Calculated properties

According to DFT (LDA), cubic boron monoarsenide in F-43m, cubic has a shear modulus (Hill average) of 132.5 GPa, a Young's modulus (Hill average) of 305.9 GPa, an elastic constant C11 of 288.0 GPa, an elastic constant C12 of 77.03 GPa and an elastic constant C44 of 154.4 GPa. Experimentally, BAs (F-43m) has a shear modulus of 128 GPa (zincblende, single crystal, averaged), a Young's modulus of 388 GPa (cubic, single crystal), a C11 of 285 GPa (cubic, single crystal, 298 K), a C12 of 79.5 GPa (cubic, single crystal, 298 K) and a C44 of 149 GPa (cubic, single crystal, 298 K). According to PET-OMAD-S (machine-learned potential), KLiS in P4/nmm has an elastic constant C44 of 16.11 GPa, a highest zone-centre vibration of the computed cell of 403.9 cm⁻¹, a Poisson's ratio (Hill average) of 0.242, a longitudinal speed of sound in a polycrystal of 5.079 km/s, a transverse speed of sound in a polycrystal of 2.964 km/s and an elastic Debye temperature of 354.9 K. At the DFT-PBEsol level, rhombohedral LiAsCl6 in R-3, rhombohedral shows a shear modulus (Hill average) of 8.39 GPa, a Young's modulus (Hill average) of 21.67 GPa, an elastic constant C11 of 26.07 GPa, an elastic constant C12 of 8.58 GPa and an elastic constant C13 of 12.57 GPa. According to DFT (LDA), D022 titanium trialuminide (+1.5% isotropic strain within the (001) plane) has a density of states within about 0.2 eV of the Fermi level of 0.469 states/eV per atom, a mean Fermi velocity of 4.306 10⁵ m/s, an energy relative to the unstrained cell of 5.910 meV/atom and a mean in-plane stress, positive in tension of 3.978 GPa.